Crystal  Case  Theory  Remark  O 1s XPS binding energy shift (initial-state approximation) referenced to the mean of all O sites in the defect-free film [eV]  Initial-state oxygen 1s core-electron binding energy minus that of the same atom without the defect [eV]
amorphous InGaZnO₄ with a low mass density of 5.53 g cm⁻³  O atom (bonded to 3 In; 3.77 Å from the defect) at an O vacancy (charge +2; the missing O was bonded to 2 Ga and 3 Zn; nearest metals Zn at 2.1 Å, Ga at 2.2 Å, Zn at 2.4 Å, Zn at 2.4 Å and Ga at 2.8 Å)  DFT (r2SCAN)  not checked against measurements; a learned potential made the glass; includes a lasting rearrangement of the glass; without the cell's charged background, about 0.2 eV higher per unit of positive charge; with the core hole its sign may differ  0.09  0.07